DFT results

low-density amorphous InGaZnO$_4$ (5.24 g/cm³), O atom (neighbours Ga at 1.87 Å (which has 4 O), Ga at 1.89 Å (4 O), Zn at 1.96 Å (4 O)), defect-free, quenched sample 2, 1 eV broadening, energy scale calibrated to ZnO's measured peak by LAK with a full core hole on r2SCAN geometries (remark: not checked against measurements; a learned potential made the glass) -> O K-edge absorption cross section at the 1st of 3 peaks 1.09 Mb, O K-edge XANES peak height (absolute cross section, 2nd of 3 peaks) 0.66 Mb, peak absorption cross section σ$_{peak}$ at the oxygen K edge (3rd peak out of 3) 0.67 Mb
amorphous 4:1:1 indium-gallium-zinc oxide, O atom (neighbours Ga at 1.88 Å (which has 4 O), In at 2.10 Å (5 O), In at 2.11 Å (4 O); 2.62 Å from the defect) at an O vacancy (charge 0; the missing O was bonded to 4 In; nearest metals In at 1.7 Å, In at 1.9 Å, In at 2.4 Å, In at 2.7 Å and In at 3.5 Å), 1 eV broadening, energy scale calibrated to ZnO's measured peak by r2SCAN with half a core hole (remark: not checked against measurements; a learned potential made the glass) -> O K-edge absorption cross section at the 1st of 2 peaks 1.21 Mb, O K-edge XANES peak height (absolute cross section, 2nd of 2 peaks) 0.42 Mb